DFT results

Crystal  Case  Functional  Remark  Hf-177 isotropic HFCC [MHz]  Axial part (A∥ − A$_{iso}$)/2 of the ¹⁷⁷Hf hyperfine tensor [MHz]
monoclinic HfO$_{2}$  W-vacancy pair (W$_{\mathrm{Hf}}$–V$_{\mathrm{O}}$), charge +1, spin 1/2, on the O site with 4 Hf at a mean 2.20 Å, about C1 symmetry, nucleus: Hf with 7 O at 2.03 to 2.25 Å, 3.34 Å from the atom with the most spin  DFT-HSE06  hardly checked against measurements for such a metal; the isotropic part lacks core polarization  11.5  0.51